{"formula": "reaction of adsorbed H₂O with adsorbed F to form adsorbed HF and adsorbed OH on the Al-terminated (001) surface of θ-phase CuAl₂", "xc": "harmonic transition-state theory on r2SCAN+rVV10//rev-vdW-DF2", "remark": "the same calculation in rev-vdW-DF2 missed its lab check on barriers; a lower minimum lies just before the saddle", "200 °C forward rate constant per site at unit coverages, log10(k/s⁻¹)": 8.2, "300 °C forward rate constant per site at unit coverages, log10(k/s⁻¹)": 9.2, "400 °C forward rate constant per site at unit coverages, log10(k/s⁻¹)": 9.9}
{"formula": "CH₃CHCH₂* dissociation to CH₃CCH₂* + H* at the (110) surface of molybdenum", "xc": "harmonic transition-state theory on RPBE//rev-vdW-DF2", "log10(k_1/s⁻¹), forward step, T = 200 °C": 8.8, "log10(k_1/s⁻¹), forward step, T = 300 °C": 9.6, "log10(k_1/s⁻¹), forward step, T = 400 °C": 10.2, "log10 k_b (s⁻¹ per site, unit coverages) at 300 °C": 5.0, "log10 of the fraction of gas-phase collisions with the surface that lead to reaction at 300 °C": -1.7}
{"formula": "*WBr4 → *WBr3 + *Br on t-WSi2(112) (tetragonal phase, Si-terminated)", "xc": "harmonic transition-state theory on r2SCAN+rVV10//rev-vdW-DF2", "remark": "the same calculation in rev-vdW-DF2 missed its lab check on barriers; the surface itself rearranges; the saddle has no imaginary mode on a rigid slab; the saddle is mainly another motion than the bond's breaking; further bonds break past the saddle", "log10(k_1/s⁻¹), forward step, T = 200 °C": 12.5, "log10(k_1/s⁻¹), forward step, T = 300 °C": 12.5, "log10(k_1/s⁻¹), forward step, T = 400 °C": 12.4}
{"formula": "formation of Mo(OH)Cl₂* and NH* from Mo(NH)(OH)Cl₂* on the Mo/N-terminated (001) facet of β-phase Mo₂N", "xc": "harmonic transition-state theory on RPBE//rev-vdW-DF2", "remark": "the program warned about an electronic state", "log10(k_1/s⁻¹), forward step, T = 200 °C": -2.8, "log10(k_1/s⁻¹), forward step, T = 300 °C": -0.1, "log10(k_1/s⁻¹), forward step, T = 400 °C": 1.9}
{"formula": "cyclo[CH(SiI₂)CHCHCHCH](ads) → C5H5(ads) + SiI₂(ads) over Si-terminated CoSi₂ (111)", "xc": "harmonic transition-state theory on RPBE//rev-vdW-DF2", "log10(k_1/s⁻¹), forward step, T = 200 °C": 10.3, "log10(k_1/s⁻¹), forward step, T = 300 °C": 10.9, "log10(k_1/s⁻¹), forward step, T = 400 °C": 11.4, "log10 k_b (s⁻¹ per site, unit coverages) at 300 °C": 7.0}
{"formula": "reaction Rh(cod)(Cp)* + O* → Rh(cyclo[CCHCHCHCH])(cod)* + OH* on Rh(111) precovered with 5.1 O per nm²", "case": "1.57 nm² cell, cod: 1,5-cyclooctadiene", "xc": "harmonic transition-state theory on optB88-vdW//rev-vdW-DF2", "remark": "the same calculation in rev-vdW-DF2 missed its lab check on clean surfaces' barriers; the barrier may be too high, as the path starts above the reactants' lowest state; a lower path, on which other bonds change too, may exist; may be too fast, as any rise to the separated fragments isn't counted", "200 °C forward rate constant per site at unit coverages, log10(k/s⁻¹)": 1.3, "300 °C forward rate constant per site at unit coverages, log10(k/s⁻¹)": 3.3, "400 °C forward rate constant per site at unit coverages, log10(k/s⁻¹)": 4.7}
{"formula": "reaction Ru(dmbd)* + O* → Ru(CH3C(CH)C(CH2)CH3)* + OH* on Ru(10-11)", "case": "dmbd: 2,3-dimethylbutadiene", "xc": "harmonic transition-state theory on r2SCAN+rVV10//rev-vdW-DF2", "remark": "the same calculation in rev-vdW-DF2 missed its lab check on barriers", "200 °C forward rate constant per site at unit coverages, log10(k/s⁻¹)": -3.4, "300 °C forward rate constant per site at unit coverages, log10(k/s⁻¹)": -0.5, "400 °C forward rate constant per site at unit coverages, log10(k/s⁻¹)": 1.6, "log10 k_b (s⁻¹ per site, unit coverages) at 300 °C": 0.4}
{"formula": "reaction chain-C6* → CCCCC* + C* on Si-terminated tetragonal MoSi2(112)", "case": "chain-C6: a chain of bare carbon atoms", "xc": "harmonic transition-state theory on RPBE//rev-vdW-DF2", "remark": "the surface itself rearranges; only an estimate, as no saddle converged", "log10(k_1/s⁻¹), forward step, T = 200 °C": -6.4, "log10(k_1/s⁻¹), forward step, T = 300 °C": -2.9, "log10(k_1/s⁻¹), forward step, T = 400 °C": -0.4, "log10 k_b (s⁻¹ per site, unit coverages) at 300 °C": 3.8}
{"formula": "BCl₃* dissociation to BCl₂* + Cl* at the (0001) surface of cobalt", "xc": "harmonic transition-state theory on rev-vdW-DF2", "remark": "this method missed its lab check on barriers", "log10(k_1/s⁻¹), forward step, T = 200 °C": 12.1, "log10(k_1/s⁻¹), forward step, T = 300 °C": 12.2, "log10(k_1/s⁻¹), forward step, T = 400 °C": 12.3, "log10 k_b (s⁻¹ per site, unit coverages) at 300 °C": 7.1, "log10 of the fraction of gas-phase collisions with the surface that lead to reaction at 300 °C": 0.0}
{"formula": "Ir(CF₃C(O)CC(CF₃)O)* → Ir* + CF₃C(O)CC(CF₃)O* on Ir(111)", "xc": "harmonic transition-state theory on optB88-vdW//rev-vdW-DF2", "remark": "the same calculation in rev-vdW-DF2 missed its lab check on barriers", "log10(k_1/s⁻¹), forward step, T = 200 °C": 3.2, "log10(k_1/s⁻¹), forward step, T = 300 °C": 5.0, "log10(k_1/s⁻¹), forward step, T = 400 °C": 6.3, "log10 k_b (s⁻¹ per site, unit coverages) at 300 °C": 7.5}
{"formula": "decomposition of adsorbed Co(CH₂CHCH₂)(CO)₂ to adsorbed Co(CH₂CHCH₂)(CO) and adsorbed CO on Co/Si-terminated CoSi(100)", "xc": "harmonic transition-state theory on r2SCAN+rVV10//rev-vdW-DF2", "remark": "the same calculation in rev-vdW-DF2 missed its lab check on barriers; the barrier may be too low, as DFT didn't follow the whole path; the slab's lower magnetic state isn't used", "log10(k_1/s⁻¹), forward step, T = 200 °C": 10.5, "log10(k_1/s⁻¹), forward step, T = 300 °C": 10.9, "log10(k_1/s⁻¹), forward step, T = 400 °C": 11.2, "log10 k_b (s⁻¹ per site, unit coverages) at 300 °C": 4.7}
{"formula": "RuCl₂(CO)* → RuCl₂* + CO* step on ruthenium/silicon-terminated CsCl-type RuSi(110)", "xc": "harmonic transition-state theory on r2SCAN+rVV10//rev-vdW-DF2", "remark": "the same calculation in rev-vdW-DF2 missed its lab check on barriers", "log10(k_1/s⁻¹), forward step, T = 200 °C": 0.5, "log10(k_1/s⁻¹), forward step, T = 300 °C": 2.6, "log10(k_1/s⁻¹), forward step, T = 400 °C": 4.1, "log10 k_b (s⁻¹ per site, unit coverages) at 300 °C": 1.0}
{"formula": "splitting of chemisorbed SiIOH into adsorbed SiOH and an iodine adatom on Si-terminated Mo₃Si(110)", "xc": "harmonic transition-state theory on RPBE//rev-vdW-DF2", "log10(k_1/s⁻¹), forward step, T = 200 °C": 11.2, "log10(k_1/s⁻¹), forward step, T = 300 °C": 11.5, "log10(k_1/s⁻¹), forward step, T = 400 °C": 11.7, "log10 k_b (s⁻¹ per site, unit coverages) at 300 °C": 10.4}
{"formula": "CH₃CH(CH₃)NCCH₂* → CH₃C(CH₃)NCCH₂* + H* on Ni/Si-terminated NiSi(111)", "xc": "harmonic transition-state theory on optB88-vdW//rev-vdW-DF2", "remark": "the same calculation in rev-vdW-DF2 missed its lab check on barriers", "log10(k_1/s⁻¹), forward step, T = 200 °C": 3.9, "log10(k_1/s⁻¹), forward step, T = 300 °C": 5.6, "log10(k_1/s⁻¹), forward step, T = 400 °C": 6.7, "log10 k_b (s⁻¹ per site, unit coverages) at 300 °C": 6.1, "log10 of the fraction of gas-phase collisions with the surface that lead to reaction at 300 °C": 0.0}
{"formula": "reaction Ti(CH3CH(CH3)O)4* + H* → Ti(CH3CH(CH3)O)3* + CH3CH(CH3)OH* on Al-terminated Al3Ti(110)", "xc": "harmonic transition-state theory on rev-vdW-DF2", "remark": "this method missed its lab check on barriers; the saddle is only one stage's, and another may be higher; DFT didn't follow the whole path", "200 °C forward rate constant per site at unit coverages, log10(k/s⁻¹)": -6.3, "300 °C forward rate constant per site at unit coverages, log10(k/s⁻¹)": -2.7, "400 °C forward rate constant per site at unit coverages, log10(k/s⁻¹)": -0.2, "log10 k_b (s⁻¹ per site, unit coverages) at 300 °C": 3.8}
{"formula": "reaction H2* + Cl* → HCl* + H* on Si-terminated C49-TiSi2(021) (axes a < c < b)", "xc": "harmonic transition-state theory on optB88-vdW//rev-vdW-DF2", "remark": "the same calculation in rev-vdW-DF2 missed its lab check on barriers", "200 °C forward rate constant per site at unit coverages, log10(k/s⁻¹)": -5.2, "300 °C forward rate constant per site at unit coverages, log10(k/s⁻¹)": -2.6, "400 °C forward rate constant per site at unit coverages, log10(k/s⁻¹)": -0.8, "log10 k_b (s⁻¹ per site, unit coverages) at 300 °C": 7.7}